Relaxed structures from a DFT study of these cases:
- C on Si's site with added F near the interface of SiO2 on the polar faces of 4H-SiC
- C on Si's site near the interface of SiO2 on the polar faces of 4H-SiC

They can include metastable forms and reference structures, such as a clean host or a free molecule. Learned potentials proposed many of the starting structures, and made any amorphous part.

A periodic cell (C92FH8O63Si119, charge +1), relaxed in r2SCAN:
283
Lattice="11.0972 0 0 -0.4268 11.089 0 -0.8096 0.6209 25.9901" pbc="T T T"
C 4.069 4.616 0.504
C 3.179 7.607 0.619
C 7.974 1.022 0.734
C 4.939 1.62 0.651
C 0.981 5.282 0.719
C 6.168 6.845 0.692
C 8.286 9.011 0.695
C 10.864 0.096 0.762
C 1.897 2.364 0.762
C 10.026 3.031 0.783
C 7.045 3.867 0.769
C 9.194 6.048 0.808
C 0.193 8.272 0.799
C 5.314 9.801 0.78
C 2.329 10.543 0.759
Si 3.635 2.881 1.236
Si 2.761 5.834 1.159
Si 6.607 2.154 1.343
Si 5.75 5.109 1.279
Si 7.865 7.303 1.337
Si 4.887 8.067 1.32
Si 1.906 8.8 1.334
Si 7.045 10.304 1.264
Si 1.472 0.644 1.38
Si 0.616 3.561 1.379
Si 8.75 4.297 1.381
Si -0.214 6.567 1.425
Si 9.994 9.483 1.369
Si 4.045 11.027 1.359
Si 9.646 1.346 1.492
C 2.757 5.822 3.116
C 6.607 2.127 3.237
C 3.629 2.877 3.172
C 5.742 5.086 3.182
C 7.891 7.299 3.223
C 4.888 8.051 3.209
C 1.918 8.788 3.228
C 7.047 10.293 3.19
C 4.049 11.018 3.244
C 1.485 0.652 3.269
C 9.615 1.368 3.333
C 0.63 3.59 3.264
C 8.748 4.335 3.258
C -0.206 6.553 3.283
C 10.015 9.506 3.257
Si 5.322 3.363 3.835
Si 2.35 4.108 3.82
Si 7.451 5.573 3.837
Si 4.457 6.311 3.795
Si 1.511 7.056 3.842
Si 6.607 8.551 3.817
Si 6.184 0.406 3.865
Si 3.203 1.156 3.868
Si 0.223 1.877 3.923
Si 8.309 2.612 3.887
Si 10.457 4.826 3.884
Si 9.598 7.787 3.873
Si 3.618 9.291 3.855
Si 0.636 10.009 3.878
Si 8.738 10.731 3.896
C 5.324 3.353 5.741
C 2.351 4.109 5.744
C 7.454 5.576 5.733
C 4.459 6.302 5.692
C 1.51 7.063 5.748
C 6.605 8.539 5.718
C 6.187 0.39 5.774
C 3.211 1.144 5.793
C 0.212 1.88 5.805
C 8.305 2.611 5.775
C 10.454 4.837 5.769
C 9.607 7.795 5.758
C 3.624 9.285 5.756
C 0.646 10.016 5.781
C 8.736 10.733 5.787
Si 5.739 5.083 6.331
Si 7.889 7.309 6.331
Si 4.891 8.021 6.299
Si 1.498 0.656 6.414
Si 9.586 1.376 6.391
Si 6.594 2.116 6.387
Si 3.624 2.878 6.392
Si 0.645 3.616 6.384
Si 8.738 4.344 6.363
Si 2.774 5.834 6.377
Si -0.2 6.568 6.362
Si 1.931 8.785 6.396
Si 10.036 9.517 6.39
Si 7.028 10.243 6.4
Si 4.069 10.987 6.432
C 8.737 4.347 8.245
C 5.736 5.08 8.221
C -0.192 6.584 8.245
C 7.901 7.318 8.209
C 4.897 7.965 8.158
C 1.499 0.672 8.312
C 9.572 1.373 8.27
C 6.582 2.108 8.285
C 3.618 2.88 8.299
C 0.641 3.629 8.271
C 2.767 5.849 8.298
C 1.947 8.796 8.314
C 10.057 9.53 8.276
C 7.036 10.223 8.317
C 4.097 10.947 8.394
Si 7 3.849 8.833
Si 9.187 6.101 8.811
Si 6.197 6.796 8.787
Si 7.861 0.882 8.935
Si 1.909 2.414 8.935
Si 10.031 3.096 8.856
Si 4.038 4.619 8.914
Si 1.058 5.351 8.914
Si 3.243 7.57 8.933
Si 0.235 8.299 8.906
Si 8.364 9.023 8.892
Si 5.378 9.557 8.924
Si 2.351 10.531 8.949
Si -0.652 11.268 8.913
Si 4.88 1.65 8.973
C 10.014 3.098 10.724
C 6.96 3.92 10.688
C 9.196 6.119 10.663
C 6.239 7.018 10.676
C 7.805 0.859 10.838
C 4.021 4.738 10.826
C 1.055 5.387 10.83
C 0.264 8.314 10.803
C 5.747 8.606 10.81
C 8.449 9.03 10.78
C 2.289 10.601 10.85
C -0.681 11.309 10.812
C 4.79 1.85 10.91
C 1.881 2.476 10.852
C 3.341 7.674 10.94
Si 8.72 4.377 11.11
F 5.078 10.628 11.077
Si 1.411 0.756 11.445
Si 5.748 5.213 11.379
Si -0.247 6.594 11.409
Si 7.968 7.324 11.363
Si 10.085 9.572 11.414
Si 7.052 10.071 11.442
Si 9.525 1.418 11.462
Si 6.568 2.209 11.469
Si 3.543 3.064 11.529
Si 0.563 3.661 11.476
Si 2.743 5.918 11.494
Si 1.918 8.869 11.475
C 4.648 8.088 11.628
Si 3.758 11.356 11.641
C 8.702 4.377 12.834
C 5.778 5.163 13.249
C 7.872 7.308 13.243
C 4.806 8.085 13.195
C 1.428 0.748 13.307
C -0.322 6.578 13.309
C 1.823 8.86 13.328
C 9.994 9.602 13.287
C 6.958 10.29 13.301
C 9.522 1.479 13.446
C 6.574 2.231 13.399
C 0.51 3.671 13.432
C 2.719 5.912 13.387
C 3.53 3.015 13.499
C 3.932 11.088 13.474
Si 7.602 5.488 13.795
Si 8.311 2.925 13.9
Si 10.148 4.841 13.873
Si 4.481 6.348 13.896
Si 1.364 7.132 13.93
Si 9.555 7.858 13.853
Si 6.6 8.545 13.878
Si 0.572 10.114 13.933
Si 8.669 10.799 13.933
Si 6.133 0.477 13.969
Si 0.153 1.923 14.024
Si 5.31 3.491 13.968
Si 3.486 9.284 14.016
Si 3.087 1.261 14.053
Si 2.177 4.258 14.084
C 8.669 4.464 15.161
H 1.197 7.223 15.374
O 4.772 6.285 15.517
O 9.441 7.959 15.478
O 6.872 8.544 15.524
O 6.058 0.439 15.581
O 5.495 3.743 15.587
O 3.378 8.963 15.624
O 0.65 10.28 15.575
O 8.625 10.514 15.556
O 2.873 1.16 15.672
O 0.34 1.71 15.684
O 1.906 4.557 15.689
Si 8.357 9 16.116
H 8.64 4.512 16.247
Si 1.455 0.624 16.282
Si 5.16 5.037 16.511
H 10.345 1.803 17.124
Si 2.351 5.213 17.117
O 2.391 6.831 17.087
Si 3.077 8.304 17.11
Si 6.204 0.746 17.153
O 7.413 1.8 17.32
O 3.847 4.671 17.373
O 6.241 5.396 17.646
O 4.851 1.433 17.737
O 8.625 8.95 17.679
O 4.528 8.191 17.79
O 1.576 0.489 17.875
O 6.071 10.399 17.857
O 9.967 1.543 17.975
O 2.112 9.218 18.028
Si 8.559 2.173 18.403
O 1.482 4.658 18.358
O 8.678 3.796 18.514
O 8.91 6.497 18.701
Si 5.548 9.085 18.66
Si 8.334 7.995 18.95
Si 1.455 10.38 18.956
Si 4.537 2.241 19.116
O 6.725 8.074 19.109
O 2.98 2.654 19.23
Si 5.856 5.078 19.239
O 5.488 3.509 19.312
Si 8.671 5.093 19.491
O 0.05 10.002 19.642
Si 1.873 3.741 19.657
H 4.787 5.934 19.739
O 8.113 1.472 19.791
O 4.793 9.606 19.97
O 7.192 5.249 20.136
O 0.517 3.029 20.184
O 2.468 10.732 20.188
O 4.939 1.22 20.294
O 9.021 8.612 20.258
O 9.775 4.881 20.643
Si 4.026 10.823 20.681
Si 10.073 9.7 20.813
O 2.442 4.659 20.893
Si 8.657 1.18 21.283
Si -0.528 3.621 21.29
O 9.246 11.003 21.297
O 9.518 2.487 21.721
O 1.056 6.712 21.75
O -0.254 9.027 22.07
O 7.35 0.941 22.227
Si 1.65 5.261 22.182
O 4.504 10.708 22.222
O 0.4 4.236 22.491
Si 0.189 7.644 22.753
Si 5.624 11.527 23.079
O 9.97 6.788 23.2
O 2.527 5.521 23.518
O 5.24 1.57 23.866
O 1.138 7.926 24.043
O 8.843 4.445 24.099
O 4.09 3.688 24.216
O 9.787 2.019 24.313
O 5.087 5.97 24.311
O 3.944 8.163 24.261
O 6.69 8.225 24.276
O 2.41 10.107 24.337
O 8.714 10.367 24.329
O 6.159 10.626 24.296
O 0.011 11.21 24.335
O 2.626 1.57 24.369
Si 9.602 5.863 24.465
Si 3.679 5.167 24.605
Si 4.074 2.198 24.757
Si 5.33 7.495 24.812
Si 2.45 8.548 24.758
Si 7.323 9.655 24.828
Si 1.51 11.302 24.904
Si 9.645 11.611 24.883
Si 8.816 3.105 25.042
O 7.47 2.115 25.327
O -0.082 5.645 25.28
O 8.563 6.75 25.351
H 1.008 2.995 25.657
H 6.269 4.47 25.664
H -0.636 8.847 25.693
H 4.471 10.437 25.678

A periodic cell (C92FH8O63Si119, charge +1), relaxed in r2SCAN:
283
Lattice="11.0972 0 0 -0.4268 11.089 0 -0.8096 0.6209 25.9901" pbc="T T T"
C 4.067 4.62 0.504
C 4.937 1.622 0.649
C 3.177 7.61 0.622
C 7.97 1.025 0.733
C 0.979 5.286 0.722
C 6.165 6.848 0.695
C 8.284 9.013 0.696
C 10.86 0.098 0.761
C 1.894 2.367 0.76
C 10.022 3.036 0.782
C 7.041 3.872 0.772
C 9.192 6.051 0.81
C 0.191 8.274 0.799
C 5.311 9.802 0.78
C 2.326 10.545 0.757
Si 3.632 2.884 1.232
Si 2.76 5.838 1.161
Si 6.603 2.159 1.342
Si 5.746 5.113 1.282
Si 7.862 7.305 1.34
Si 4.884 8.07 1.322
Si 1.904 8.803 1.335
Si 7.042 10.307 1.262
Si 1.468 0.646 1.376
Si 0.613 3.564 1.378
Si 8.746 4.301 1.382
Si -0.217 6.57 1.429
Si 9.991 9.485 1.369
Si 4.041 11.029 1.357
Si 9.642 1.35 1.49
C 2.755 5.827 3.122
C 6.602 2.134 3.236
C 3.626 2.882 3.169
C 5.738 5.092 3.187
C 7.886 7.302 3.226
C 4.886 8.055 3.212
C 1.915 8.791 3.229
C 7.044 10.297 3.188
C 4.044 11.021 3.242
C 1.479 0.654 3.265
C 9.611 1.374 3.33
C 0.626 3.594 3.263
C 8.743 4.34 3.26
C -0.212 6.557 3.287
C 10.011 9.506 3.257
Si 5.317 3.37 3.837
Si 2.347 4.111 3.819
Si 7.446 5.578 3.843
Si 4.455 6.318 3.804
Si 1.506 7.059 3.846
Si 6.604 8.554 3.819
Si 6.18 0.411 3.857
Si 3.196 1.161 3.86
Si 0.218 1.882 3.918
Si 8.305 2.617 3.885
Si 10.453 4.83 3.886
Si 9.591 7.789 3.88
Si 3.615 9.293 3.856
Si 0.631 10.011 3.876
Si 8.738 10.736 3.889
C 5.319 3.363 5.747
C 2.348 4.112 5.741
C 7.448 5.58 5.742
C 4.459 6.314 5.708
C 6.604 8.546 5.72
C 6.182 0.397 5.764
C 3.2 1.152 5.782
C 0.208 1.886 5.8
C 8.3 2.616 5.774
C 10.448 4.839 5.771
C 1.503 7.065 5.752
C 9.594 7.795 5.769
C 3.621 9.288 5.76
C 0.639 10.017 5.779
C 8.739 10.74 5.777
Si 4.896 8.032 6.319
Si 1.489 0.658 6.407
Si 9.584 1.382 6.384
Si 6.589 2.122 6.38
Si 3.618 2.881 6.389
Si 0.643 3.62 6.382
Si 8.733 4.347 6.367
Si 5.737 5.093 6.351
Si 2.77 5.834 6.379
Si -0.208 6.569 6.368
Si 7.874 7.31 6.353
Si 1.925 8.789 6.395
Si 10.029 9.518 6.391
Si 7.035 10.254 6.379
Si 4.057 11 6.407
C 8.731 4.347 8.249
C 5.731 5.094 8.246
C -0.204 6.581 8.25
C 7.87 7.315 8.241
C 4.904 8.007 8.193
C 1.485 0.673 8.304
C 9.572 1.381 8.265
C 6.574 2.111 8.276
C 3.611 2.877 8.297
C 0.64 3.63 8.268
C 2.768 5.846 8.29
C 1.938 8.798 8.307
C 10.043 9.528 8.28
C 7.043 10.245 8.283
C 4.069 10.98 8.365
Si 6.995 3.846 8.839
Si 9.171 6.102 8.824
Si 5.36 9.665 8.849
Si 7.863 0.894 8.911
Si 1.902 2.41 8.933
Si 10.033 3.101 8.855
Si 4.033 4.608 8.918
Si 1.058 5.353 8.914
Si 6.164 6.812 8.877
Si 3.239 7.568 8.924
Si 0.229 8.295 8.906
Si 8.347 9.02 8.89
Si 2.331 10.535 8.942
Si -0.664 11.264 8.91
Si 4.874 1.65 8.962
C 10.025 3.095 10.722
C 6.97 3.852 10.694
C 9.156 6.116 10.675
C 7.805 0.865 10.823
C 1.875 2.451 10.85
C 4.022 4.662 10.827
C 1.064 5.385 10.827
C 6.086 6.885 10.818
C 0.28 8.297 10.799
C 8.425 8.998 10.786
C 5.594 9.198 10.757
C 2.239 10.601 10.838
C -0.712 11.29 10.81
C 4.813 1.753 10.904
C 3.417 7.647 10.864
Si 8.718 4.359 11.115
Si 1.373 0.742 11.446
Si 5.754 5.105 11.397
Si -0.254 6.583 11.409
Si 7.883 7.294 11.391
C 4.988 7.933 11.395
Si 1.98 8.832 11.444
Si 10.091 9.537 11.416
Si 7.165 10.161 11.443
Si 9.533 1.424 11.465
Si 6.572 2.17 11.48
Si 3.542 3.011 11.533
Si 0.577 3.661 11.477
Si 2.791 5.916 11.466
F 4.796 10.253 11.483
Si 4.06 0.294 11.699
C 8.717 4.362 12.839
C 4.918 8.073 13.18
C 1.43 0.742 13.31
C 5.798 5.109 13.262
C -0.298 6.566 13.31
C 7.896 7.288 13.272
C 1.865 8.848 13.301
C 10.015 9.585 13.287
C 6.988 10.289 13.303
C 9.532 1.473 13.438
C 6.585 2.211 13.404
C 0.529 3.664 13.432
C 2.761 5.913 13.366
C 3.538 3 13.5
C 3.901 11.122 13.535
Si 7.615 5.465 13.806
Si 8.323 2.912 13.905
Si 10.166 4.83 13.873
Si 4.541 6.35 13.871
Si 1.404 7.124 13.908
Si 9.581 7.84 13.862
Si 6.638 8.531 13.905
Si 0.607 10.096 13.922
Si 8.699 10.793 13.943
Si 6.136 0.471 13.979
Si 0.158 1.918 14.024
Si 5.318 3.465 13.985
Si 3.547 9.254 13.978
Si 3.074 1.273 14.1
Si 2.202 4.266 14.069
C 8.687 4.443 15.166
H 1.236 7.221 15.352
O 4.806 6.262 15.503
O 9.48 7.956 15.489
O 6.916 8.562 15.548
O 6.083 0.416 15.59
O 5.497 3.704 15.605
O 3.417 8.922 15.59
O 0.686 10.267 15.565
O 8.673 10.517 15.566
O 2.836 1.214 15.713
O 0.305 1.682 15.684
O 1.928 4.561 15.674
Si 8.405 9.003 16.131
Si 1.433 0.616 16.293
H 8.661 4.488 16.252
Si 5.174 5.019 16.506
H 10.332 1.778 17.123
Si 2.366 5.211 17.108
O 2.409 6.827 17.083
Si 3.103 8.297 17.084
Si 6.217 0.737 17.16
O 7.416 1.801 17.323
O 3.859 4.668 17.373
O 6.257 5.377 17.643
O 4.858 1.415 17.74
O 8.668 8.951 17.696
O 4.549 8.19 17.778
O 1.547 0.47 17.885
O 6.097 10.397 17.87
O 9.966 1.529 17.983
O 2.14 9.222 17.998
O 1.491 4.651 18.343
Si 8.561 2.169 18.408
O 8.691 3.79 18.515
O 8.924 6.488 18.701
Si 5.565 9.077 18.657
Si 1.463 10.355 18.949
Si 8.353 7.987 18.955
Si 4.541 2.231 19.115
O 6.743 8.066 19.1
O 2.984 2.647 19.225
Si 5.864 5.066 19.233
O 5.493 3.497 19.313
Si 8.678 5.086 19.492
Si 1.879 3.738 19.646
O 0.066 9.956 19.641
H 4.796 5.926 19.729
O 8.109 1.473 19.797
O 4.808 9.593 19.968
O 7.199 5.241 20.134
O 0.523 3.027 20.176
O 2.476 10.711 20.18
O 4.938 1.21 20.297
O 9.029 8.591 20.275
O 9.777 4.874 20.649
Si 4.033 10.808 20.676
Si 10.083 9.684 20.815
O 2.444 4.66 20.883
Si 8.664 1.171 21.281
Si -0.52 3.613 21.288
O 9.256 10.995 21.281
O 9.531 2.474 21.721
O 1.056 6.708 21.75
O -0.248 9.027 22.082
O 7.36 0.929 22.229
Si 1.654 5.257 22.176
O 4.511 10.696 22.22
O 0.409 4.228 22.488
Si 0.193 7.639 22.757
Si 5.627 11.522 23.076
O 9.971 6.787 23.201
O 2.532 5.517 23.512
O 5.237 1.567 23.856
O 1.141 7.917 24.048
O 8.84 4.448 24.099
O 4.097 3.689 24.219
O 9.781 2.022 24.315
O 5.087 5.973 24.313
O 3.943 8.166 24.264
O 6.689 8.227 24.277
O 2.403 10.106 24.336
O 8.712 10.368 24.329
O 6.157 10.628 24.301
O 0.007 11.217 24.334
O 2.626 1.571 24.368
Si 9.6 5.865 24.467
Si 3.68 5.168 24.603
Si 4.076 2.196 24.753
Si 5.329 7.498 24.814
Si 2.449 8.548 24.76
Si 7.321 9.656 24.829
Si 1.507 11.305 24.901
Si 9.641 11.614 24.883
Si 8.81 3.109 25.041
O 7.462 2.121 25.326
O -0.084 5.647 25.284
O 8.562 6.753 25.354
H 1.004 2.998 25.655
H 6.264 4.477 25.667
H -0.637 8.847 25.694
H 4.468 10.436 25.678

A periodic cell (C92FH8O63Si119, charge +1), relaxed in r2SCAN:
283
Lattice="11.0972 0 0 -0.4268 11.089 0 -0.8096 0.6209 25.9901" pbc="T T T"
C 4.06 4.636 0.48
C 4.927 1.638 0.627
C 3.172 7.625 0.606
C 10.849 0.11 0.742
C 7.96 1.041 0.711
C 1.884 2.382 0.737
C 0.97 5.3 0.703
C 6.159 6.863 0.674
C 8.277 9.024 0.681
C 2.315 10.559 0.734
C 10.012 3.05 0.763
C 7.034 3.888 0.751
C 9.182 6.064 0.792
C 0.181 8.287 0.778
C 5.302 9.817 0.756
Si 2.752 5.853 1.139
Si 3.623 2.901 1.208
Si 7.034 10.322 1.237
Si 6.594 2.175 1.319
Si 5.739 5.129 1.262
Si 7.855 7.319 1.324
Si 4.878 8.085 1.301
Si 1.893 8.817 1.312
Si 4.031 11.044 1.331
Si 1.457 0.661 1.352
Si 0.603 3.578 1.358
Si 8.737 4.315 1.365
Si -0.226 6.583 1.409
Si 9.982 9.498 1.351
Si 9.632 1.364 1.47
C 3.618 2.9 3.14
C 2.747 5.841 3.099
C 1.466 0.669 3.237
C 6.595 2.152 3.212
C 0.617 3.608 3.243
C 8.736 4.355 3.243
C 5.73 5.108 3.167
C 7.878 7.316 3.209
C 4.879 8.071 3.188
C 1.901 8.804 3.204
C 10 9.52 3.237
C 7.036 10.314 3.163
C 4.034 11.039 3.213
C 9.601 1.389 3.309
C -0.222 6.57 3.267
Si 6.172 0.43 3.829
Si 3.183 1.18 3.825
Si 5.309 3.385 3.813
Si 2.339 4.124 3.794
Si 7.438 5.593 3.825
Si 4.447 6.335 3.781
Si 1.495 7.071 3.821
Si 6.597 8.572 3.795
Si 3.603 9.309 3.821
Si 0.209 1.896 3.898
Si 8.298 2.632 3.867
Si 10.444 4.843 3.869
Si 9.583 7.803 3.861
Si 0.618 10.027 3.851
Si 8.728 10.751 3.87
C 6.172 0.419 5.729
C 3.182 1.175 5.734
C 5.313 3.378 5.723
C 2.341 4.122 5.715
C 7.442 5.596 5.724
C 4.452 6.335 5.685
C 1.492 7.072 5.727
C 6.598 8.568 5.694
C 3.604 9.308 5.715
C 0.2 1.898 5.78
C 8.297 2.633 5.756
C 10.442 4.85 5.756
C 9.588 7.808 5.752
C 0.621 10.031 5.754
C 8.731 10.757 5.758
Si 5.728 5.109 6.323
Si 2.762 5.84 6.344
Si 7.867 7.33 6.327
Si 4.886 8.065 6.282
Si 4.035 11.029 6.346
Si 1.482 0.669 6.381
Si 9.579 1.397 6.371
Si 6.587 2.139 6.359
Si 3.613 2.89 6.363
Si 0.638 3.629 6.365
Si 8.727 4.363 6.357
Si -0.218 6.578 6.356
Si 1.908 8.8 6.35
Si 10.013 9.531 6.38
Si 7.022 10.28 6.355
C 8.727 4.365 8.245
C 5.724 5.113 8.22
C -0.217 6.585 8.245
C 7.862 7.339 8.217
C 4.889 8.063 8.155
C 1.482 0.67 8.279
C 9.575 1.395 8.254
C 6.582 2.132 8.255
C 3.616 2.881 8.273
C 0.643 3.633 8.253
C 2.762 5.839 8.257
C 1.912 8.8 8.253
C 10.018 9.535 8.277
C 7.024 10.282 8.254
C 4.033 11.022 8.251
Si 10.035 3.114 8.846
Si 6.99 3.867 8.832
Si 9.153 6.123 8.827
Si 6.155 6.843 8.795
Si 3.206 7.57 8.815
Si 5.311 9.775 8.808
Si 7.87 0.915 8.906
Si 4.887 1.642 8.924
Si 1.909 2.402 8.911
Si 4.034 4.602 8.895
Si 1.054 5.354 8.899
Si 0.212 8.301 8.894
Si 8.302 9.05 8.887
Si 2.335 10.525 8.894
Si -0.662 11.27 8.897
C 10.039 3.11 10.714
C 6.957 3.894 10.694
C 9.112 6.154 10.69
C 6 6.986 10.736
C 5.263 9.562 10.711
C 7.844 0.89 10.831
C 1.905 2.411 10.822
C 4.036 4.581 10.812
C 1.077 5.381 10.817
C 3.421 7.622 10.758
C 0.26 8.294 10.797
C 8.32 9.052 10.795
C 2.326 10.529 10.793
C -0.666 11.28 10.792
C 4.889 1.591 10.865
C 4.893 8.043 10.862
Si 8.715 4.375 11.114
Si 1.47 0.681 11.406
Si 5.716 5.146 11.396
Si 2.833 5.859 11.445
Si -0.26 6.578 11.403
Si 7.819 7.361 11.415
Si 1.988 8.814 11.431
Si 10.046 9.546 11.393
Si 9.577 1.419 11.454
Si 6.594 2.165 11.452
Si 3.602 2.867 11.496
Si 0.612 3.636 11.456
Si 6.998 10.207 11.453
Si 4.02 10.911 11.478
F 5.008 8.415 12.657
C 8.73 4.352 12.84
C 1.481 0.677 13.262
C 5.802 5.119 13.299
C -0.283 6.538 13.305
C 7.868 7.294 13.349
C 1.926 8.79 13.331
C 10.024 9.559 13.257
C 9.586 1.456 13.433
C 6.62 2.177 13.381
C 0.568 3.632 13.411
C 2.806 5.875 13.359
C 7.01 10.25 13.384
C 4.023 10.951 13.429
C 3.586 2.916 13.457
Si 7.636 5.443 13.836
Si 8.356 2.882 13.892
Si 10.195 4.796 13.863
Si 1.429 7.067 13.914
Si 9.613 7.825 13.867
Si 0.618 10.048 13.883
Si 8.746 10.783 13.945
Si 6.166 0.43 13.995
Si 3.166 1.144 13.963
Si 0.234 1.875 14.005
Si 5.348 3.404 13.967
Si 2.251 4.193 14.043
Si 4.53 6.241 14.089
C 4.92 8.076 14.093
Si 6.744 8.549 14.236
Si 3.475 9.281 14.311
C 8.722 4.403 15.169
H 1.299 7.11 15.365
O 9.66 7.98 15.499
O 0.634 10.221 15.525
O 6.048 0.452 15.61
O 2.965 1.001 15.594
O 5.516 3.545 15.605
O 8.834 10.555 15.582
O 0.459 1.668 15.664
O 2.017 4.48 15.659
O 4.727 6.016 15.692
O 7.169 8.594 15.815
O 3.087 9.074 15.888
Si 1.54 0.527 16.24
Si 8.688 9.064 16.232
H 8.707 4.435 16.255
Si 5.163 4.757 16.619
H 10.416 1.801 17.099
Si 2.39 5.065 17.14
Si 6.211 0.795 17.175
O 2.448 6.685 17.174
O 7.468 1.799 17.321
Si 2.993 8.214 17.282
O 3.84 4.422 17.479
O 6.26 5.145 17.723
O 4.898 1.556 17.76
O 4.514 8.189 17.818
O 8.97 9.009 17.792
O 1.266 11.427 17.83
O 6.024 10.45 17.898
O 10.034 1.549 17.95
O 1.456 4.493 18.329
O 1.983 8.971 18.285
Si 8.625 2.168 18.396
O 8.738 3.791 18.532
Si 5.576 9.081 18.645
O 8.963 6.506 18.723
Si 8.446 8.025 18.974
O 6.832 8.118 18.963
Si 1.444 10.308 19.027
Si 4.539 2.212 19.208
Si 5.884 5.014 19.339
O 2.963 2.54 19.351
Si 8.719 5.095 19.501
O 5.43 3.489 19.582
Si 1.851 3.656 19.683
O 0.01 10.116 19.722
O 8.175 1.453 19.777
H 4.861 5.971 19.753
O 4.859 9.505 20.017
O 0.499 2.96 20.241
O 7.251 5.234 20.172
O 2.501 10.654 20.223
O 4.992 1.102 20.277
O 9.028 8.607 20.35
O 9.829 4.893 20.648
Si 4.062 10.724 20.699
O 2.403 4.653 20.866
Si 10.059 9.732 20.889
Si 8.64 1.197 21.3
Si -0.532 3.614 21.323
O 9.215 11.014 21.388
O 9.47 2.521 21.748
O 1.043 6.718 21.743
O -0.23 9.055 22.116
O 7.312 0.965 22.209
Si 1.639 5.265 22.167
O 4.516 10.648 22.25
O 0.402 4.237 22.515
Si 0.19 7.647 22.76
Si 5.611 11.526 23.077
O 9.958 6.803 23.189
O 2.536 5.534 23.488
O 5.206 1.569 23.836
O 8.827 4.462 24.079
O 1.14 7.907 24.051
O 4.094 3.704 24.198
O 3.938 8.182 24.249
O 2.607 1.589 24.349
O 9.769 2.033 24.302
O 5.086 5.989 24.291
O 6.679 8.249 24.253
O 2.386 10.115 24.312
O 8.712 10.372 24.316
O 6.168 10.662 24.311
O -0.003 11.234 24.311
Si 9.586 5.877 24.451
Si 3.679 5.184 24.582
Si 4.058 2.213 24.735
Si 2.444 8.561 24.747
Si 5.325 7.514 24.794
Si 7.32 9.668 24.817
Si 1.495 11.318 24.879
Si 9.632 11.625 24.865
Si 8.797 3.123 25.023
O 7.445 2.143 25.304
O -0.099 5.658 25.267
O 8.545 6.764 25.335
H 0.991 3.016 25.632
H 6.259 4.496 25.646
H -0.651 8.86 25.672
H 4.459 10.449 25.654
